DFT results

Calculations on a chalcopyrite N₂SnZn(110) slab (6.7 Å thick layer) with HSE12 yield a CBM depth below vacuum of 4.33 eV.

Calculations on a Ca₂S₄Si(001) slab (Fddd) (11.2 Å thick layer) with BLYP yield a CBM depth below vacuum of 2.90 eV.

With HSE06, we obtain for a Br₅Ca₄P(010) slab (C2/m) (4.2 Å thick layer) a CBM depth below vacuum of 2.61 eV.

With rVV10, we obtain for a sheet of Cl₆MgV₂ (C2/m) (2L) (remark: not the ground state) a CBM depth below vacuum of 3.46 eV.

With r2SCAN+D3(BJ), we obtain for a Ba₂Bi₂O₂Te₃(010) slab (C2/m) (4.3 Å thick layer) a CBM depth below vacuum of 2.75 eV.

With PBEsol, we obtain for an AgCl₆Rb₂Rh(110) slab (Fm3̄m) (14.0 Å thick layer) a CBM depth below vacuum of 5.58 eV.

Calculations on an AgScSe₂(010) slab (P2₁2₁2₁) (9.8 Å thick layer) with HSE06 yield a CBM depth below vacuum of 3.94 eV.

With TM, we obtain for the (110) surface of KAs2 (C2/m) (13.7 Å film) a CBM depth below vacuum of 3.17 eV.

With HSE06, we obtain for a sheet of N2S3Cl2 (remark: doubtful) a CBM depth below vacuum of 3.95 eV.

Calculations on a KO₄Rb₂Tc(100) slab (I4̄) (12.7 Å thick layer) with WC yield a CBM depth below vacuum of 2.19 eV.

With r2SCAN+D3(BJ)-ATM, we obtain for a Te₃TiZr(010) slab (P2₁/m) (3.8 Å thick layer) a CBM depth below vacuum of 4.71 eV.

Calculations on the (010) surface of LaO2 (C2/m) (10.2 Å film) with LDA yield a CBM depth below vacuum of 1.39 eV.